With HISS, we obtain for Ag₃AsS₄ (Pmn2₁, no. 31) a theoretical highest occupied to lowest unoccupied eigenvalue gap of 2.070 eV. With DFT-HSE06, we obtain for the (100) surface of Ru5Rh (C2/m) (12.3 Å film) a theoretical electronic band gap of 0.00 eV. With DFT-r2SCAN, we obtain for Ge substituting for B (site 2 of 6) in AlB6N4P3 (R3m) (5.56% Ge) a lattice parameter a of 2.964 Å, a lattice parameter c of 51.59 Å, an average nearest-neighbor distance at the doped site of 1.855 Å and a change in average atomic volume of 2.798 %. With DFT-HSE06, we obtain for a neutral missing rhodium atom in Rh₃Bi₂S₂ (R-3m, no. 166) (supercell of 28 atoms) a DOS within ~0.4 eV of EF of 0.384 states/eV per atom. Calculations on a neutral Ni vacancy (site 1 of 4) in RhNi4CuAl6 (Amm2) (24-atom cell, from the pure elements) with DFT-HSE06 (remark: doubtful: it includes the strain energy of another functional's geometry) yield a defect formation enthalpy ΔHf of 1.38 eV. With optB88-vdW, we obtain for the (11-20) surface of Sr2CN2F2 (P-3m1) (10.0 Å film) an electron affinity (EA) of 1.50 eV. Calculations on Ti₃CuGa₃(100) (C2/m, no. 12) (film thickness 9.8 Å) with PET-OMat-S (machine-learned potential) yield a γ_surf of 1.87 J/m2. Calculations on FeCo₃Ga₄ (P4/mmm, no. 123) with DFT-PBEsol yield an E_f of -0.29 eV/atom. Calculations on Y₄Ga₂SnGe₃ (Cm, no. 8) with MACE-MPA-0 (machine-learned potential) yield a transverse elastic wave velocity in the polycrystal of 2.361 km/s and a Debye temperature ΘD from the average sound velocity of 275.9 K. Calculations on CeTi₂O₆(11-20) (P-31m, no. 162) (film thickness 10.1 Å) with DFT-r2SCAN yield an ionisation energy of 7.35 eV. With DFT-HSE06, we obtain for SbAs₃N₄O₄ (P1, no. 1) (remark: doubtful: it includes the strain energy of another functional's geometry) a mixing enthalpy with respect to Cc SbNO and Cc AsNO of 1.635 meV/atom. With DFT-HSE06, we obtain for oxygen-site selenium (site 3 of 5) in triclinic CaGe₂O₅ (Se doping level: 3.33%) a lattice parameter a of 5.487 Å, a b of 5.584 Å, a lattice parameter c of 6.943 Å, an average bond length at the dopant site (2 nearest neighbors) of 2.342 Å and a change in average atomic volume of 3.058 %. Calculations on Cs₂UBr₆ (Fm-3m, no. 225) with DFT-PBEsol yield an E_f of -1.70 eV/atom. Calculations on KAuC₂(110) (P4/mmm, no. 123) (film thickness 6.0 Å) with PET-OMAD-S (machine-learned potential) yield a γ_surf of 0.13 J/m2. Calculations on the (001) surface of Sr2SiO4 (Fddd) (9.7 Å film) with DFT-HSE06 yield a mean nearest-neighbour distance of 1.870 Å, a film thickness measured between the outermost atomic centers of 7.979 Å and a smallest interatomic separation of 1.633 Å. Experimentally, Al2O3 (phase not stated) has a mean surface energy of 0.905 J/m² (polycrystal). With MACE-MPA-0 (machine-learned potential), we obtain for Al₂O₃(010) (C2/c, no. 15) (film thickness 11.5 Å) a γ_surf of 1.51 J/m2. Calculations on NiMoO₄ (Cmcm, no. 63) with DFT-PBEsol yield a bulk modulus K of 75 GPa. Calculations on YTeBr (Pmmn, no. 59) with HSE06+D3 yield a cell volume per atom of 35.4 A^3/atom. Calculations on alpha-Ti₃C₂Si with SCAN+rVV10 yield a DOS within ~0.4 eV of EF of 0.293 states/eV per atom. With DFT-HSE06, we obtain for In₂Al₆AsPSb₆ (Cm, no. 8) a cell volume per atom of 28.6 A^3/atom. With DFT-HSE06, we obtain for the (101) surface of WRh3Al2 (P4/mmm) (11.0 Å film) a work function of 3.96 eV. With DFT-HSE06, we obtain for Sc₄O₅(001) (I4/m, no. 87) (film thickness 8.6 Å) a DOS within ~0.2 eV of EF of 0.283 states/eV per atom. With PET-OMAD-S (machine-learned potential), we obtain for Cd₄SSe₂Te (I-42m, no. 121) a cell volume per atom of 28.6 A^3/atom. Calculations on In (P6₃/m, no. 176) with DFT-r2SCAN yield a DOS within ~0.4 eV of EF of 0.456 states/eV per atom.